{"compound": "reaction Ru(chd)(CO)3* → Ru(cyclo[CH2CHCHCHCHCH])(CO)3* + H* on Ru(0001) precovered with 5.0 O per nm²", "system": "1.59 nm² cell, chd: 1,3-cyclohexadiene", "method": "harmonic transition-state theory on optB88-vdW//rev-vdW-DF2", "remark": "the same calculation in rev-vdW-DF2 missed its lab check on clean surfaces' barriers; the barrier may be too high, as the path starts above the reactants' lowest state; may be too fast, as any rise to the separated fragments isn't counted", "decadic logarithm of the forward rate coefficient in s⁻¹ at 200 °C": 4.1, "decadic logarithm of the forward rate coefficient in s⁻¹ at 300 °C": 5.9, "decadic logarithm of the forward rate coefficient in s⁻¹ at 400 °C": 7.1, "log₁₀ of the reaction probability per gas-surface collision at 300 °C, without blocking by the layer": 0.0}
{"compound": "*Mo(NO) → *Mo + *NO on Mo(110)", "method": "harmonic transition-state theory on rev-vdW-DF2", "remark": "this method missed its lab check on barriers; a ligand is bound by another atom than usual", "decadic logarithm of the forward rate coefficient in s⁻¹ at 200 °C": 7.3, "decadic logarithm of the forward rate coefficient in s⁻¹ at 300 °C": 8.3, "decadic logarithm of the forward rate coefficient in s⁻¹ at 400 °C": 9.0}
{"compound": "CH3CH2CH(ads) → CH3CH2C(ads) + H(ads) on C54-TiSi2(131) (Si/Ti termination, a < b < c)", "method": "harmonic transition-state theory on RPBE//rev-vdW-DF2", "decadic logarithm of the forward rate coefficient in s⁻¹ at 200 °C": 4.9, "decadic logarithm of the forward rate coefficient in s⁻¹ at 300 °C": 6.4, "decadic logarithm of the forward rate coefficient in s⁻¹ at 400 °C": 7.4, "log₁₀(k_−1/s⁻¹), reverse step, per site with θ = 1 for each reacting adsorbate, T = 300 °C": 9.5}
{"compound": "the reaction AlF* → Al* + F* on Al/Ni-terminated NiAl(110)", "method": "harmonic transition-state theory on optB88-vdW//rev-vdW-DF2", "remark": "the same calculation in rev-vdW-DF2 missed its lab check on barriers", "decadic logarithm of the forward rate coefficient in s⁻¹ at 200 °C": -0.3, "decadic logarithm of the forward rate coefficient in s⁻¹ at 300 °C": 2.0, "decadic logarithm of the forward rate coefficient in s⁻¹ at 400 °C": 3.6, "log₁₀(k_−1/s⁻¹), reverse step, per site with θ = 1 for each reacting adsorbate, T = 300 °C": 12.5, "log10 of the probability of reaction per surface impingement from the gas at 300 °C": 0.0}